Simulation summary

When one HF molecule in a-C:H with 36 at.% H (modeled as C₉₆H₅₄) (at one cell's bottleneck, in a ring of 24 C atoms, centred 1.69 Å from the nearest atom of the undisturbed glass, closest contact H to C 1.76 Å) is calculated with r2SCAN+rVV10 (remark: not checked against measurements; the glass is a bond-switching model), the permeation activation energy E_P (maximum along the most favorable pathway through the glass, measured from the free gas) is 0.17 eV, the diffusion barrier (highest point on the lowest-barrier path through the glass, relative to the lowest-energy site) is 0.77 eV and the zero-point vibrational energy correction to the permeation barrier height is 0.06 eV. We ran r2SCAN + Boltzmann transport with a constant relaxation time on D019 La₃Al (r2SCAN structure) (remark: this method missed its lab check on Hall coefficients for a constant mean free path; a component's sign depends on the scattering that is assumed) and found that its ordinary R_H at 295 K (H ∥ a, low-field limit, negative if electron-like) is 0.090 ×10⁻¹⁰ m³/C, its initial slope dρ_H/dB of the ordinary Hall resistivity at 295 K for B ∥ c (negative if electron-like) is -3.04 ×10⁻¹⁰ m³/C and its ordinary R_H at 295 K (low-field limit, directional average, negative if electron-like) is -0.953 ×10⁻¹⁰ m³/C. We ran HISS on interstitial H in amorphous Ga-Zn oxide (Ga:Zn = 1:1) (162-atom sample no. 4, Fermi level at the conduction band minimum, against ½H2) (remark: a learned potential made the glass; the activation energy is too high, to judge by measurements; the highest saddle's energy is only estimated) and found that its ΔE_f(min) + ΔE_m(long-range) for charge state +1 is 1.34 eV. When a freestanding 2H-phase WSe₂ monolayer with one W atom replaced by Se under 2% in-plane biaxial tension is calculated with HSE06 (remark: such sites, shapes and spins missed their lab check), the total spin magnetization for charge state +1 is 1 μB and the total spin magnetization for charge state -1 is 1 μB. When F at a vacancy trap on the Si sublattice of Ni₃Si in No. 221 (F next to 12 Ni, including the vacancy's formation, F taken from HF with release of H2, removed Si referred to the pure element) is calculated with r2SCAN (remark: not checked against measurements), the solution energy E_sol excluding zero-point energy is 5.33 eV. We ran RPBE on S impurity at the Σ9 (114)[1-10] symmetric tilt grain boundary in face-centered cubic Rh (one solute atom per 1.23 nm²) (remark: only its sign in r2SCAN was checked against measurements; the fracture surfaces are metastable) and found that its Rice-Wang ΔW_sep per solute, no solute migration to a better surface site after cleavage (< 0 embrittling) is -1.83 eV. We ran PBEsol (partly with r2SCAN force constants) + T-matrix and Boltzmann transport on substitutional titanium on the indium site in ZnInGaO₄ in No. 160 (ordered model, charge +1, no free-carrier scattering, averaged over directions) (remark: the same calculation in r2SCAN missed its lab check on dopants that give free carriers; the defect's scattering is probably a little low; the change in the bonds probably reaches beyond the atoms calculated; the real, disordered material conducts heat much less well) and found that its threshold defect concentration (10% decrease in lattice thermal conductivity κ_lat, 300 K) is 8.9e+19 per cm³. When H2O adsorbed on a full inhibitor layer of aniline (bound by aniline + OH* → C6H6N* + H2O; 4.5 per nm²) on amorphous Al₂O₃ film surface with an areal OH density of 7.2/nm² (1.11 nm² cell, gas at 10 Pa) is calculated with transition-state theory on rev-vdW-DF2//r2SCAN+rVV10 (remark: r2SCAN+rVV10 missed its lab check on layers' densities and losses; one patch of a glass that a learned potential made; the slab has a lower form), the log10 θ_eq of the intact molecule at 250 °C, neglecting reactions is -4.9. We ran PBEsol on layered h-Al₀.₆₇Sc₀.₃₃N (constrained flat) with 12.5 cat.% Zn and charge-compensating nitrogen vacancies (4.17% of N sites) (stress-free, one quasi-random Al26Sc16Zn6N46 cell) (remark: not checked against measurements) and found that its energy relative to the wurtzite-type (B4) structure is 18.3 meV per formula unit. We ran r2SCAN-D4//ωB97X-D3(BJ) on the reactant complex of the gas-phase reaction MoCl5 + Si(NH2)4 → Mo(NH2)Cl4 + SiCl(NH2)3 (doublet; second reactant: a molecular model of an amino group; surface modeled: silicon nitride) (remark: not checked against measurements) and found that its enthalpy relative to the separated reactants at 298 K is -109.0 kJ mol⁻¹. We ran r2SCAN+rVV10 on a surface Ir atom (bonded to 9 Ir, and to C of the adsorbate; 0.2 Å above the adsorbate-free surface's top heavy atom; one of 2 alike) beside the adsorbed product of the step ZnEt* → Zn* + Et* (earlier: ZnEt2 dissociates at its bond to Et) on bare Ir(111) (coverage 0.98 per nm²) (remark: the product may have lower forms) and found that its minimum Ir–Ir bond length is 2.70 Å, its Ir-Ir bond length (max) is 2.79 Å and its Ir–C bond length to the adsorbate is 2.12 Å. When substitutional arsenic on the oxygen site in monoclinic HfO₂ in No. 14 (on the O site with 4 Hf neighbours at a mean 2.20 Å, net spin 0 μB at charge +5 and 1 μB at charge +4, in a metastable form at charge +5) is calculated with HSE06 + one-dimensional multiphonon theory (remark: it has rearranged away from the named sites; one charge is never the lowest (negative U); an unsure charge correction; the host also self-traps holes; the repulsion is overstated; such values missed their lab check badly, and real capture can be far faster), the direct nonradiative multiphonon hole capture cross section at room temperature, initial charge state +4 is 1.4e-23 cm², the direct nonradiative multiphonon hole capture cross section at T = 450 K, initial charge state +4 is 2.4e-22 cm², the direct multiphonon hole capture coefficient at room temperature for the defect in charge state +4 is 9.5e-17 cm³/s and the local Arrhenius activation energy of the cross-section for capturing a hole at charge +4, near 300 K is 0.20 eV. When substitutional lithium on the gallium site in beta-Ga₂O₃ (charge -2, on the Ga site with 6 O at 1.94 to 2.07 Å, atom: O with 2 Ga at 1.79 to 1.87 Å and 1 Li at 2.03 Å, 2.0 Å from the defect) is calculated with PBEsol ΔSCF on r2SCAN geometries (remark: such values missed their lab check), the O 1s XPS chemical shift vs. the equivalent site in the defect-free crystal is -1.57 eV and the O 1s core-level binding energy shift relative to the average over O sites in the perfect crystal is -1.79 eV. When an isolated pair of neutral Tc and Rh atoms (lowest electronic state found, classical scattering by the repulsive part of the potential, by centre-of-mass energy) is calculated with scalar-relativistic ωB97M-V (remark: not checked against measurements), the momentum transfer cross-section σ_mt at a collision energy of 100 eV is 4.45 Å², the momentum transfer cross-section σ_mt at a collision energy of 300 eV is 3.00 Å², the momentum transfer cross-section σ_mt at a collision energy of 1000 eV is 1.79 Å² and the momentum transfer cross-section σ_mt at a collision energy of 3000 eV is 0.968 Å². When the reaction Al(CH3CH(CH2)CH3)2(CH3)* → Al(CH3CH(CH2)CH3)(CH3)* + CH3CH(CH2)CH3* on Al-terminated Al3Ta(110) is calculated with rev-vdW-DF2 (remark: this method missed its lab check; a bond is so stretched that an adsorbate may be little more than its pieces; the saddle has no imaginary mode on a rigid slab; the path may not begin at the reactant's pose), the activation barrier relative to the adsorbed reactant is 0.34 eV. When the Ir_2 cluster on a 1T-PtSe₂ monolayer (unreacted with the surface) is calculated with r2SCAN+rVV10 (remark: this method missed its lab check; rests on an intact structure that is metastable against reacting with the surface; the flat form isn't level), the energy of the heaped or upright form less the flat-lying form is 0.19 eV. When polar orthorhombic HfO₂ (space group 29) with cation-site Sc at 6.25% and compensating O vacancies on 1.56% of the O sublattice ((111) film at +1% biaxial strain, one quasi-random Hf30Sc2O63 cell) is calculated with r2SCAN+rVV10, the mean Z* of Sc is 3.90 e, the mean Z* of Hf is 5.17 e and the mean Z* of O is -2.59 e. When wurtzite AlN with Mg on 16.7% of the cation sites and Si on 16.7% of the cation sites ((0001) film at -1% biaxial strain, one quasi-random Al32Mg8Si8N48 cell, single domain) is calculated with r2SCAN (remark: not checked against measurements), the elastic stiffness C11 is 392 GPa, the elastic stiffness C12 is 145 GPa, the elastic stiffness C13 is 104 GPa, the elastic stiffness C33 is 373 GPa and the elastic stiffness C44 is 110 GPa. When gaseous SiH2(NHtBu)2 is calculated with PBE0-D3(BJ), the Si-H bond distance, center to ligand is 1.486 Å, the Si-N bond distance, center to ligand is 1.719 Å, the IAO partial charge of the central Si atom is 1.02 e and the QTAIM atomic charge q(Si) at the central atom is 2.96 e. We ran ωB97M-V/SMD//B3LYP-D4 on the fourth transition state in the aqueous cleavage of the Si-F bond of SiF3-F by HO2⁻ (keeping its O-O bond) (3 further explicit waters, etchant at 1 mol/L, associative path; at this point: Si-F breaks and 3 H transfers) and found that its WBI(Si–F_leaving) is 0.19, its intrinsic atomic orbital (IAO) charge on the Si center is 1.96 e and its IAO charge on the leaving F is -0.55 e. We ran r2SCAN+rVV10 on the removal of one surface atom as CuF2(g) on initially clean Cu(111) after adsorption of 9.1 F atoms per nm² (0.66 nm² cell) (remark: not checked against measurements; an upper bound) and found that its energy required for removal at the least strongly held site found, any ligands being taken from the surface is 3.92 eV. When an N atom (in C6H18N3Sn; bonded to 2 C and Sn; N-C 1.45 Å, N-Sn 2.06 Å) of reacted Sn(NMe2)4 (split into C6H18N3Sn (on Ru) and C2H6N (on Ru)) on Ru(0001), with a quarter layer of O in hcp hollows (2×2) (coverage 0.99 per nm²) is calculated with PBEsol ΔSCF on r2SCAN+rVV10 geometries (remark: its lab check passed, but had no case like this; other products may be lower), the binding energy E_b of the nitrogen 1s level with respect to the Fermi energy after calibration to one experimental line is 397.80 eV. We ran r2SCAN+rVV10 on HNMe2 adsorbed on bare wurtzite ZnO(10-10) (coverage 0.75 per nm², intact) and found that its E_def,surf is 0.28 eV, its E(adsorbate in adsorbed geometry) − E(relaxed free adsorbate) is 0.04 eV, its interaction energy between the distorted adsorbate and distorted surface is -2.07 eV and its adsorption energy contribution from nonlocal vdW correlation is -0.27 eV. We ran r2SCAN ΔSCF on r2SCAN+rVV10 geometries on a surface Si atom (bonded to 3 N, and to C of the adsorbate; 0.2 Å below the adsorbate-free surface's top heavy atom; one of 3 alike) beside reacted InMe3 (split into In (on N) and 3 × CH3 (on Si)) on clean β-Si₃N₄(0001) surface (coverage 0.67 per nm²) (remark: its lab check passed, but had no case like this; the surface is metastable, as it has a lower form; other products may be lower) and found that its Si 2p3/2 binding energy (referenced to the vacuum level of the adsorbate-free surface, calibrated to one measured line) is 106.89 eV, its Si 2p3/2 relative binding energy (substrate line set to zero) is 0.08 eV, its Si 2p3/2 CLS in the initial-state approximation, relative to the substrate peak is 0.05 eV and its ΔBE_final(Si 2p3/2) vs. substrate peak is 0.03 eV. When V_O near the a-Hf₀.₅Zr₀.₅O₂/a-SiO₂ interface (0.3 Å into the amorphous Hf0.5Zr0.5O2 from interface 1, at a site bonded to 1 Si + 1 Zr) is calculated with r2SCAN (remark: one site in one model; a lower structure may be missing; the same calculation in HSE06 missed its lab check), the +2/0 CTL referenced to the VBM of amorphous Hf₀.₅Zr₀.₅O₂ is 2.49 eV. When adsorbed CH₃CHC on Pt(111) is calculated with rev-vdW-DF2, the shortest C–Pt bond length between adsorbate and surface is 1.98 Å, the longest C–C bond in the adsorbed species is 1.50 Å and the C–H bond length in the adsorbate is 1.10 Å. When the gas-phase dissociative electron attachment e⁻ + Ga(C5Me5) → Ga + C5Me5⁻ is calculated with B2GP-PLYP-D3(BJ)//ωB97X-D3(BJ) (remark: not checked against measurements), the thermochemical onset at 0 K is 2.23 eV. We ran ωB97M-V/SMD//B3LYP-D4 with no outer waters on the reaction [Ni(H₂O)₆]²⁺ + CH₃O₃S⁻ ⇌ [Ni(CH₃O₃S)(H₂O)₅]⁺ + H₂O in aqueous solution (ligand, in any protonation state: methanesulfonate) (remark: this method missed its lab check; the method's mean absolute error on like measurements is 8.1 log units) and found that its lg K for complex formation at 25 °C is 3.1 and its standard Gibbs free energy change for the reaction at 25 °C is -17.9 kJ mol⁻¹. When the gas-phase dissociative ionization e⁻ + AlMe(NCO) → Al(NCO)⁺ + CH3 + 2 e⁻ is calculated with r2SCAN-D4//ωB97X-D3(BJ) (remark: not checked against measurements), the thermochemical onset at 0 K is 10.50 eV. We ran r2SCAN-D4//ωB97X-D3(BJ) on the gas-phase reaction Nb(CH₃)₃Cl₂ + HCl → Nb(CH₃)₂Cl₃ + CH₄ (remark: the same calculation in ωB97M-V missed its lab check on activation energies) and found that its activation enthalpy at 298 K relative to the separated reactants on the singlet surface is 18.5 kJ mol⁻¹. When the reaction Re(OH)₃(g) + e⁻ → Re(OH)₂⁺(g) + OH(g) + 2e⁻ is calculated with ωB97M-V//ωB97X-D3(BJ) (remark: not checked against measurements; includes a large, rough spin-orbit shift; a ground state's spin is unsure), the thermochemical onset at 0 K is 11.61 eV. We ran r2SCAN+rVV10 on one CO2 molecule in low-density amorphous SiO₂ network (at one cell's bottleneck, in a ring of 9 Si and 9 O atoms, centred 2.81 Å from the nearest atom of the undisturbed glass, closest contact O to O 2.72 Å) (remark: the glass is a bond-switching model) and found that its site-to-site jump distance across the barrier is 2.4 Å, its max. net displacement of a matrix atom in the diffusion jump is 0.1 Å, its hopping barrier for that one jump from its shallower minimum, using coarser settings is 0.08 eV and its single-jump E_a from the more stable side (coarser settings) is 0.10 eV.